{"compound": "GdPd2S", "space_group": "Cmcm", "method": "r²SCAN", "cell volume per atom [Å^3/atom]": 18.9}
{"compound": "CsAlTi2O6", "space_group": "P-1, No. 2", "method": "r2SCAN+rVV10", "B0 [GPa]": 83}
{"compound": "FeRu2Be3", "space_group": "P63/mmc, No. 194", "method": "r²SCAN", "enthalpy of formation [eV atom⁻¹]": -0.17}
{"compound": "AgCuBr4", "space_group": "P-1, No. 2", "method": "r2SCAN+rVV10", "remark": "the magnetic order is undecided", "magnetic moment per atom [μB per atom]": 0.04}
{"compound": "Na6Mn5Te8", "space_group": "Cm, No. 8", "method": "r²SCAN", "remark": "the magnetic order is undecided", "maximum on-site magnetic moment [μB]": 4.39, "net magnetization [T]": 0.10, "ferromagnetic stabilization energy relative to the lowest competing magnetic order [meV per magnetic atom]": -117}
{"compound": "PaNi", "space_group": "Fd-3m, No. 227", "method": "r²SCAN", "enthalpy of formation [eV atom⁻¹]": -0.15}
{"compound": "vanadium(III) oxyfluoride", "space_group": "Pmn21, No. 31", "method": "PBE+U", "calculated minimum vertical gap between the valence and conduction bands [eV]": 1.06}
{"compound": "ThUC2", "space_group": "I41/amd, No. 141", "method": "r²SCAN", "B0 [GPa]": 141}